formula	space group	system	method	remark	result	expt.
SnCaF₂I₂	-	free-standing 2D crystal	r2SCAN	doubtful	ionisation energy 6.27 eV	-
AlSc₂YN₄	I4/mmm, no. 139	pressurized to 6 GPa	PBE	-	mean atomic volume 11.4 Å³ per atom	-
Ru₂Gd	Fd-3m, no. 227	+2.4% biaxial strain in (001), no Poisson relaxation	LDA	-	net magnetization 2.25 Bohr magnetons per atom	unstrained Ru2Gd (MgZn2 type, P63/mmc): saturation moment per atom = 2.1 μB (0 K)
lithium zinc phosphate	I-4, no. 82	-	PBE	-	harmonic average of the effective mass of holes over crystal directions 2.829 m_0	-